Computed values

Crystal; Symmetry; Case; Method; Remark; Result
monoclinic hafnia; #14; point defect C_O, on the O site with 3 Hf neighbours at a mean 2.08 Å, net spin 1 μB at charge +3 and 0 μB at charge +2; DD-r2SCAN; "it has rearranged away from the named sites; one charge is never the lowest (negative U); the spin is unsure; such values missed their lab check"; emission bandwidth at 0 K for electron capture by a center of charge +3 0.54 eV
β-Si3N4; P63/m; interstitial C, net spin 1 μB at charge -3 and 0 μB at charge -4, in a metastable form at charge -3; HSE06; "one charge is never the lowest (negative U); the same atoms are lower as another defect; an unsure charge correction; such values missed their lab check"; 0 K emission peak width (FWHM) for capture of a VBM hole by the -4 charge state 0.69 eV
4H-SiC; P63mc; Mg on Si's site, on the quasi-cubic site of Si, net spin 3 μB at charge +1 and 2 μB at charge 0; HSE06; such values missed their lab check; emission bandwidth at 0 K for electron capture by a center of charge +1 0.36 eV
diamond cubic silicon; #227; (As_Si + v_Si) complex, net spin 1 μB at charge 0 and 0 μB at charge -1; DD-r2SCAN; "the spin is unsure; a lower electronic state was found; such values missed their lab check"; 0 K emission peak width (FWHM) for capture of a VBM hole by the -1 charge state 0.08 eV